When a vacant Si site on the Si–W-terminated (110) surface of the C11b phase of WSi2 (non-reconstructed surface) is calculated with r²SCAN + transition-state theory with r²SCAN vibrations (remark: this method missed its lab check on pure metals' adatoms; this ideal face wouldn't be stable in equilibrium; may not be converged with the cell's size), the decimal logarithm of the thickness-weighted surface mass diffusivity δD in cm³/s at 100 °C, across [-110], in the stoichiometric crystal is -38.1, the decimal logarithm of the thickness-weighted surface mass diffusivity δD in cm³/s at 300 °C, across [-110], in the stoichiometric crystal is -28.3 and the decimal logarithm of the thickness-weighted surface mass diffusivity δD in cm³/s at 400 °C, across [-110], in the stoichiometric crystal is -25.6.